Computed values

A neutral Ni vacancy (8-fold site) in YNi5 [P6/mmm] (36-atom cell, Ni-rich) was studied in GGA-PBE, where its formation energy E_f equals 1.73 eV.
Within AM05, a Ti_Ta^0 center in TiTaN2 (titanium tantalum nitride) [P-3m1] (pure-element reservoirs, 36-atom supercell) (remark: doubtful: it includes the strain energy of another functional's geometry) is found to have a formation energy E_f of -0.94 eV.